Calculated properties

When one Ar atom in a-ZrSiO4 (at one cell's bottleneck, in a ring of 2 Zr, 3 Si and 5 O atoms, centred 1.68 Å from the nearest atom of the undisturbed glass, closest contact Ar to O 2.59 Å) is calculated with transition-state theory on r2SCAN+rVV10 (remark: not checked against measurements; a learned potential made the glass; bonds of the glass change; uncertain by an order of magnitude or more; a real film may be far more permeable), the decimal logarithm of the permeability P (mol m⁻¹ s⁻¹ Pa⁻¹) of that simulation cell in the dilute-gas limit at 25 °C is -58.4, the decimal logarithm of the permeability P (mol m⁻¹ s⁻¹ Pa⁻¹) of that simulation cell in the dilute-gas limit at 200 °C is -42.1, the decimal logarithm of the permeability P (mol m⁻¹ s⁻¹ Pa⁻¹) of that simulation cell in the dilute-gas limit at 400 °C is -33.8 and the decimal logarithm of the permeability P (mol m⁻¹ s⁻¹ Pa⁻¹) of that simulation cell in the dilute-gas limit at 900 °C is -25.5.

When Nb3/Al(111) (lowest-energy structure found, unreacted with the surface) is calculated with DFT (PBEsol) (remark: the same calculation in r2SCAN+rVV10 missed its lab check), the energy released per atom when isolated adatoms aggregate into the cluster (positive if exothermic) is 1.53 eV, the energy to remove one atom from the cluster as an isolated adatom is 2.18 eV and the E_f/atom, referenced to the bulk metal is 1.65 eV.

We ran LAK on r2SCAN geometries on an O atom (bonded to 2 In and 2 Zn; 2.84 Å from the defect) at an O vacancy with one H 2.4 Å away (charge -1; as H on metal; the missing O was bonded to 2 In and 2 Zn; the metals nearest to the vacant site are In at 1.8 Å, Zn at 2.2 Å, In at 2.4 Å, Zn at 2.4 Å and Zn at 3.5 Å) in a-In-Zn-O (cation ratio In:Zn = 1:2) (remark: such values missed their lab check; a learned potential made the glass; it may ionize in a larger cell; metals trap two of the electrons, and in HSE06 such forms are almost never as stable as charge +1) and found that its ¹⁷O QCC (C_Q) is -2.02 MHz.

We ran HSE06 hybrid DFT on the Mg-Si pair (Mg_Al–Si_Al) in theta-Al2O3 (charge -1, spin 1/2, on the Al site with 4 O at a mean 1.77 Å and the Al site with 6 O at a mean 1.93 Å, about C1 symmetry, nucleus: Al with 4 O at 1.77 to 1.82 Å, 2.56 Å from the atom with the most spin) (remark: this charge is never the stable one) and found that its ²⁷Al nuclear quadrupole coupling constant (NQCC) is 5.40 MHz, its EFG asymmetry parameter η is 0.63, its spin-up minus spin-down electron count in the atom's Voronoi cell is 0.160 electrons, its s contribution to the site's PAW-sphere spin magnetisation is 0.014 electrons, its atomic p spin population ρ_p (PAW sphere) is 0.028 electrons and its integrated d spin density inside the atomic PAW sphere is 0.017 electrons.

We ran r2SCAN meta-GGA on a Zn atom (bonded to 4 O at 1.87 to 2.32 Å) in amorphous phase of In-Ga-Zn-O with 2:1:1 cation stoichiometry (no defects, quench #8) (remark: such values missed their lab check; a learned potential made the glass; the sign means little, as η is near 1) and found that its ⁶⁷Zn quadrupolar coupling constant C_Q is 36.4 MHz and its EFG asymmetry parameter η is 0.95.

When the HCHO* → CH2* + O* step on an Rh(111) slab with 2.5 Me-amd per nm² already adsorbed (1.57 nm² cell, Me-amd: N,N'-dimethylacetamidinate) is calculated with optB88-vdW//rev-vdW-DF2 (remark: not checked against measurements), the reaction energy at infinite separation of the adsorbed species is -0.12 eV.

We ran LAK on r2SCAN geometries on an O atom (bonded to 2 Ga and 1 Zn; 2.88 Å from the defect) at interstitial H (charge -1; as H on metal; nearest metals In at 1.9 Å, In at 2.1 Å, Ga at 2.3 Å, Ga at 2.6 Å and In at 2.8 Å) in amorphous phase of In-Ga-Zn-O with 10:1:1 cation stoichiometry (remark: such values missed their lab check; a learned potential made the glass; usually not the lowest form at this charge) and found that its ¹⁷O QCC (C_Q) is 3.57 MHz.

We ran transition-state theory with Eckart tunneling on r2SCAN-D4//ωB97X-D3(BJ) on the gas-phase ligand exchange SiHCl3 + SnCl4 → SiCl4 + SnHCl3 (remark: not checked against measurements) and found that its log10(k_∞/cm³ molecule⁻¹ s⁻¹) at 100 °C is -34.0, its log10(k_∞/cm³ molecule⁻¹ s⁻¹) at 200 °C is -30.0, its log10(k_∞/cm³ molecule⁻¹ s⁻¹) at 300 °C is -27.4 and its log10(k_∞/cm³ molecule⁻¹ s⁻¹) at 400 °C is -25.5.

When the elementary step Si3H8* → SiH3SiHSiH3* + H* on Mo3Si(110) (Si termination) with CO pre-adsorbed at 3.0 per nm² (lateral cell area: 1.35 nm²) is calculated with optB88-vdW//rev-vdW-DF2 (remark: not checked against measurements; it may split as it lands; an adsorbate has partly split), the reaction energy at infinite separation of the adsorbed species is -0.12 eV.

When an O atom (bonded to 2 In and 1 Ga; 2.75 Å from the defect) at interstitial H (charge -1; as H on metal; nearest metals In at 1.8 Å, Zn at 1.9 Å, Ga at 2.3 Å, In at 2.6 Å and In at 3.5 Å) in amorphous phase of In-Ga-Zn-O with 2:3:1 cation stoichiometry is calculated with r2SCAN meta-GGA (remark: not checked against measurements; a learned potential made the glass; usually not the lowest form at this charge; includes a lasting rearrangement of the glass; without the cell's charged background, about 0.2 eV higher per unit of positive charge; with the core hole its sign may differ), the O 1s binding energy shift without final-state effects, relative to the O average in the defect-free film is -0.08 eV and the initial-state O 1s core-level shift (CLS) from the same atom's binding energy in the pristine structure is 0.35 eV.

When Nb substituted at the Ni position in non-crystalline Ni50Ta50 (averaged over sites) is calculated with RPBE on r2SCAN geometries (remark: not checked against measurements; a learned potential made the glass; only 2 sites gave a value; sites were chosen for an easy hop of the host's atom), the solute–vacancy binding energy for an adjacent Ni vacancy (positive = attraction) is 0.25 eV.

When the Lu-vacancy pair (Lu_Hf–Va_O) in monoclinic HfO2 (O sublattice position coordinated by 3 Hf atoms, mean separation 2.08 Å, total spin magnetization 0 μB (charge state +1), 1 μB (charge state 0), metastable state of the 0 defect) is calculated with r2SCAN meta-GGA (remark: the host also self-traps holes; such energies were too low in their lab check), the vertical emission energy for recombination of a valence band hole with the defect in charge state 0 is 1.93 eV and the vertical excitation energy from the VBM to the defect level, initial charge state +1 is 4.39 eV.

When an isolated Zr adatom at a close-packed step edge of Mo(110) is calculated with RPBE (remark: the same calculation in r2SCAN+rVV10 missed its lab check on metal adatoms), the E_ad at the lower side of the step edge (isolated-atom reference, negative = stable) is -6.419 eV.

We ran LAK on r2SCAN geometries on an In atom (neighbours O at 2.12, 2.17, 2.18, 2.21, 2.22 and 2.32 Å; nearest metal In at 3.27 Å; 5.33 Å from the defect) at an O vacancy holding one H (charge 0; as H on metal; the missing O was bonded to 2 In and 1 Ga; nearest metals In at 2.0 Å, Ga at 2.2 Å, Ga at 2.9 Å, In at 3.3 Å and In at 3.6 Å) in a-In-Ga-O (cation ratio In:Ga = 3:1) (remark: a learned potential made the glass; it may ionize in a larger cell; this form is never the stable one in HSE06) and found that its atomic s spin population ρ_s in the PAW sphere is 0.008 electrons, its p-electron spin moment of the atom within its PAW sphere is 0.002 electrons and its d contribution to the atomic spin moment inside the PAW sphere is 0.001 electrons.

When AlN, layered hexagonal, buckling suppressed by constraint, cation-site dopants Mg (16.7%) and Ti (16.7%) (in-plane lattice fixed to that of wurtzite (0001) at 0% biaxial strain, one Al32Mg8Ti8N48 special quasirandom structure) is calculated with DFT-LDA (remark: not checked against measurements), the cell length a is 3.168 Å and the c-axis length is 4.348 Å.

We ran r2SCAN meta-GGA on an O atom (bonded to 2 In and 2 Zn at 1.95 to 2.44 Å) in a-In-Zn-O (cation ratio In:Zn = 2:1) (no defects, quench #8) (remark: such values missed their lab check; a learned potential made the glass) and found that its ¹⁷O QCC (C_Q) is 1.94 MHz and its EFG asymmetry parameter η is 0.35.